| Formula | Symmetry | Case | Method | Lowest optical phonon at the zone centre (negative if imaginary) [cm⁻¹] | Mean lattice thermal conductivity at 300 K [W/(m K)] | Lattice thermal conductivity across the c axis at 300 K [W/(m K)] | Mean lattice thermal conductivity at 300 K with a single isotope of each element [W/(m K)] |
|---|---|---|---|---|---|---|---|
| LiPN2 | I-42d | at 20 GPa | GGA-PBEsol | 369.7 | 77.24 | 71.39 | 80.39 |